Simulation summary

ωB97X-D3(BJ) run on gaseous Te(SiMe3)2⁺, doublet, cation of: bis(trimethylsilyl)tellurium finished: Te-Si distance (center to ligand) = 2.569 Å, Si-Te-Si angle = 102 degrees